DFT results

Crystal & Symmetry & System & Method & Remark & Result \\
\hline
monoclinic hafnium oxide & #14 & Li_i–Mg_Hf pair, charge 0, spin 1/2, about C1 symmetry, nucleus: Mg with 6 O at 2.01 to 2.27 Å and 1 Li at 2.35 Å, part of the defect, 2.26 Å from the atom with the most spin & PBEsol on HSE06 geometries & this charge is never the stable one; the isotropic part lacks core polarization & ²⁵Mg Fermi contact term a_iso 1.61 MHz; ²⁵Mg axial hyperfine parameter b (A∥ = a + 2b) -0.12 MHz \\
a-SiO2 with 2.1 OSiMe3/nm² and 2.1 OH/nm² & - & etch step (*O)3Si(OSi(CH3)3) + HF(g) + HF(g) → (*O)2SiF(OSi(CH3)3) + *OH + HF(g) (HF breaking the Si-O back bond, with a second HF as the proton's relay), reaction site: Si, initial bonds to O: 1.60, 1.60, 1.66 and 1.66 Å, bond broken: 1.66 Å, cell area: 1.45 nm² & r²SCAN+rVV10 & one patch of a glass that a learned potential made; one site of one small amorphous model; the reference surface relaxed to a lower form & partial atomic charge (Hirshfeld) of the reacting O in the transition structure -0.20 e; highest occupied energy level of the slab relative to vacuum after the reaction step and removal of any gaseous product -6.88 eV; vacuum-referenced energy of the slab's lowest unoccupied state after reaction and desorption of any volatile product -1.06 eV; shift in the out-of-plane dipole per cell relative to the pre-step surface (positive toward vacuum, after reaction and loss of any volatile product) 0.16 e Å \\
GeH3–SiH3 + H2O (aqueous Ge–Si cleavage assisted by H3PO4, SiGe cluster model) & - & microsolvated by 3 additional H2O, c(etchant) = 1 mol/L, direct path without an adduct & ωB97M-V/C-PCM//B3LYP-D4 & this method missed its lab check; ωB97M-V's barriers for Ge and SiGe are far above those from measured etch rates & Δ‡G at 25 °C (greatest increase from the reactants or any preceding local minimum) 203.8 kJ mol⁻¹; log10 of the per-bond transition state theory rate in s⁻¹ at 25 °C in 1 M etchant -22.9 \\
amorphous Ga-Zn-O with Ga:Zn = 5:1 & - & O atom (bonded to 3 Ga; 2.90 Å from the defect) at interstitial H (charge -1; as H on metal; nearest metals Ga at 1.5 Å, Zn at 2.0 Å, Ga at 3.0 Å, Ga at 3.3 Å and Ga at 3.3 Å) & LAK on r²SCAN geometries & such values missed their lab check; a learned potential made the glass; usually not the lowest form at this charge; includes a lasting rearrangement of the glass & C_Q(¹⁷O) 5.86 MHz \\